First-principles data

| formula | symmetry | system | theory | remark | result |
|---|---|---|---|---|---|
| added Co atom in a-Sc2O3 | - | Fermi level at mid-gap | r2SCAN | not checked against measurements; a learned potential made the glass | most stable charge state 2 e |
| W2N | I41/amd | Si on W's site | optB86b-vdW on r2SCAN geometries | not checked against measurements; the host's order may not be its lowest | Si impurity formation energy, referenced to bulk Si and bulk W 0.27 eV |
| Al0.25Ga0.75N(0001) with an overlayer of Al2O3 | - | Al atom (bonded to 5 O at 1.78 to 1.96 Å; bonded to the added O; 1.7 Å into the amorphous Al2O3 from the interface at the Ga face (0001) of Al0.25Ga0.75N) at a Ga dangling bond (backed by three N) with added OH (charge 0; 0.3 Å into the amorphous Al2O3 from the interface at the Ga face (0001) of Al0.25Ga0.75N) in a stack | PBEsol ΔSCF on HSE06 geometries | atoms' shifts narrowly missed their lab check; one small model of the interface; the glass has partly ordered; the frozen core made Al's shifts 12% off in test molecules | Al 2p CLS vs. the same atom with the defect absent -0.08 eV; Al 2p core-level shift in the initial-state approximation, with respect to the same atom in the absence of the defect -0.08 eV; final-state component of the Al 2p CLS vs. the same atom in the defect-free cell 0.00 eV |
| clean TiN(100) | - | surface Ti atom (bonded to 5 N, and to Cl and W of the adsorbate; level with the adsorbate-free surface's top heavy atom) beside reacted WCl6 (split into Cl4W (on N and Ti) and 2 × Cl (on Ti)), coverage 0.86 per nm² | r2SCAN ΔSCF on r2SCAN+rVV10 geometries | its lab check passed, but had no case like this; other products may be lower | Ti 2p3/2 binding energy shift relative to the substrate peak 0.10 eV; initial-state Ti 2p3/2 chemical shift referenced to the substrate signal 0.01 eV; Ti 2p3/2 final-state shift vs. the substrate line 0.09 eV |
| amorphous InGaZnO_x (In/Ga/Zn molar ratio 3/2/1) | - | O atom (neighbours Ga at 1.86 Å (which has 5 O), Zn at 2.05 Å (4 O), In at 2.14 Å (5 O), In at 2.30 Å (6 O); 2.92 Å from the defect) at an O vacancy holding two H (charge 0; as two H on metals; the missing O was bonded to 2 In and 2 Ga; nearest metals Ga at 1.6 Å, Ga at 1.9 Å, In at 2.9 Å, In at 3.4 Å and In at 3.5 Å) | LAK ΔSCF on r2SCAN geometries | not checked against measurements; a learned potential made the glass; includes a lasting rearrangement of the glass | XPS chemical shift ΔE_b of the O 1s level relative to its mean in the defect-free film 1.03 eV |
| gas-phase formation of BI2CH3 and CH4 from BI(CH3)2 and HI by protonolysis | - | - | CCSD(T)//ωB97X-D3(BJ) | - | ΔH_r(T = 298 K) -54.2 kJ mol⁻¹ |
| surface step BH2OC(CH3)(CHC(CH3)(O))* → BHOC(CH3)(CHC(CH3)(O))* + H* on the Rh(100) surface | - | - | RPBE//rev-vdW-DF2 | not checked against measurements; a lower, chelated state may have been missed; a bond is so stretched that an adsorbate may be little more than its pieces | energy of reaction with all species adsorbed separately -0.31 eV |
| hydroxylated (-111) surface of monoclinic HfO2 with 2.3 terminal OH/nm² and 2.3 bridging OH/nm² | - | band of the antisymmetric C-H stretch of CH2 bonded to C and Ga (mixed with the antisymmetric C-H stretch of CH3 bonded to C; one mode per cell) at the reacting site after the step O-H* + GaEt3 → O-GaEt2* + C2H6, 1.3 nm² cell | rev-vdW-DF2 | the product may have lower forms | average length of the bonds undergoing the stretching vibration 1.104 angstrom |